First-principles data

We ran MACE-MPA-0 (machine-learned potential) on a neutral Br vacancy defect in a sheet of LuH2Br (32-atom cell, from the pure elements) and found that its defect formation energy is 3.30 eV.
We ran HSE06 hybrid DFT on a neutral Rh vacancy defect in CuRhSiS4 (space group #74) (56-atom cell, from the pure elements) (remark: doubtful: it includes the strain energy of another functional's geometry) and found that its defect formation energy is 5.89 eV.
When a neutral Ti vacancy defect in TiNiSi4 (space group #12) (36-atom cell, from the pure elements) is calculated with BEEF-vdW (remark: doubtful: it includes the strain energy of another functional's geometry), the defect formation energy is 2.68 eV.
We ran HSE06 hybrid DFT on a neutral Si vacancy (next to 6 Cu, 2 Hf and 1 Ti) in Hf2TiCu4Si4 (space group C2/m) (33-atom cell, from the pure elements) (remark: doubtful: it includes the strain energy of another functional's geometry) and found that its defect formation energy is 1.88 eV.